First-principles data

amorphous InGaZnO₄ with a low mass density of 4.75 g cm⁻³, In atom (bonded to 5 O; 3.95 Å from the defect) at interstitial H (charge -1; as H on metal; nearest metals In at 1.9 Å, In at 2.1 Å, In at 2.8 Å, In at 2.8 Å and Zn at 2.9 Å) by LAK on r2SCAN geometries (remark: such values missed their lab check, which had only other elements; a learned potential made the glass; the structure isn't a minimum in HSE06; usually not the lowest form at this charge) → C_Q(¹¹⁵In) 212 MHz